First-principles data

Q: What does rev-vdW-DF2 give for the band of the O-H stretch of hydrogen-bonded OH bonded to Si (one mode per cell) at the reacting site after the step O-HfBr3* + H2S → O-HfBr2(SH)* + HBr (earlier: HfBr4 binds at O-H and loses Br as HBr) on hydroxylated (101) face of α-cristobalite SiO2 with 4.9 OH nm⁻² present as single silanols (lateral cell size 1.6 nm²) (remark: the product may have lower forms)?
A: The average length of the stretching bonds is 0.992 Å.

Task: estimate the DFT (PBEsol) result for the band of the S-H stretch of SH bonded to Hf and Zn (2 modes per cell) at the reacting site after the step S-H* + HfCl4 → S-HfCl3* + HCl on cubic (zinc-blende) ZnS(110) with H2S adsorbed two-thirds molecularly and one-third dissociatively as SH and H, at one molecule per surface Zn site (lateral cell size 1.2 nm²) (remark: the product may have lower forms).
Answer: average length of the stretching bonds 1.356 Å

Task: estimate the DFT (PBEsol) result for the band of the Ga-O stretch of O bonded to Ga and Si (mixed with the antisymmetric Si-Cl stretch of Cl bonded to Si; Si-Cl stretch of Cl bonded to Si; one mode per cell) at the reacting site after the step O-H* + Si2Cl6 → O-Si(SiCl3)Cl2* + HCl (SiCl3 = trichlorosilyl) on amorphous InGaZnO4 surface carrying 6.9 × 10¹⁴ OH/cm² (lateral cell size 1.2 nm²) (remark: one small patch, and a learned potential made the glass; the product may have lower forms).
Answer: average length of the stretching bonds 1.809 Å

Q: What does rev-vdW-DF2 give for the band of the symmetric Si-C stretch of CH3 bonded to Si (one mode per cell) at the reacting site after the step O-H* + SiMe3(NMe2) → O-SiMe3* + HNMe2 on hydroxylated bixbyite Y2O3(111), with 3.1 bridging OH per nm² (1.9 nm² cell) (remark: the product may have lower forms)?
A: The average length of the stretching bonds is 1.890 Å.

Q: What does rev-vdW-DF2 give for the band of the antisymmetric N-H stretch of NH2 bonded to Si (one mode per cell) at the reacting site after the step N-H* + HfI4 → N-HfI3* + HI on β-Si3N4(0001) with 6.0 NH2 and 6.0 NH per nm² (1.5 nm² cell) (remark: the product may have lower forms)?
A: The average length of the stretching bonds is 1.021 Å.

Task: estimate the rev-vdW-DF2 result for the band of the O-H stretch of hydrogen-bonded OH bonded to two Al (2 modes per cell) at the reacting site before the step O-H* + (O)2HfCl2* → (O)3HfCl* + HCl (earlier: HfCl4 binds at O-H and loses Cl as HCl, then the grafted group loses Cl as HCl to another O-H) on hydroxylated α-Al2O3(0001) (15.3 bridging OH/nm²) (lateral cell size 1.4 nm²).
Answer: average length of the stretching bonds 0.983 Å

Task: estimate the r2SCAN+rVV10 result for the band of the antisymmetric C-H stretch of CH3 bonded to Si (6 modes per cell) at the reacting site after the step SiMe3(NMe2) → SiMe3* + NMe2* on Mo(110), with half a layer of O in threefold hollows (2×1) (1.1 nm² cell) (remark: the product may have lower forms).
Answer: average length of the stretching bonds 1.094 Å and Cartesian interatomic force constant along the bond 30.1 eV/Å²

Q: What does r2SCAN+rVV10 give for the band of the symmetric Ge-H stretch of GeH3 bonded to Si (2 modes per cell) at the reacting site after the step Ge2H6(g) → GeH3* + GeH3* (at two neighbouring top atoms (bare Si and bare Si)) on otherwise H-covered Si(111) (1.2 nm² cell) (remark: the product may have lower forms)?
A: The average length of the stretching bonds is 1.530 Å and the Cartesian interatomic force constant along the bond is 15.6 eV/Å².